Compound	Symmetry	System	Method	Remark	Result
NbSiAs	P4/nmm, no. 129	-	PBEsol	-	heat of formation -0.7 eV atom⁻¹
IrMoO5	Amm2, no. 38	neutral Ir vacancy, 28-atom simulation cell	PBEsol	-	D(E) averaged from about 0.4 eV below to about 0.4 eV above EF 0.274 states/eV per atom
WO2	-	P-for-O substitution in a sheet, x_P = 7.14%	r2SCAN	doubtful	vacuum work function 7.1 eV
ordered Ta0.5Nb0.5Te0.25Se1.75	-	free-standing 2D crystal	HSE06	doubtful: this k-mesh is coarse for a metal	vacuum work function 4.8 eV